| Formula | Symmetry | Functional | Average volume per atom [Å3/atom] |
|---|---|---|---|
| W5SiN6 | P3m1 | HISS+SOC | 11.0 |
| ZrScB4 | P6/mmm | LDA | 9.7 |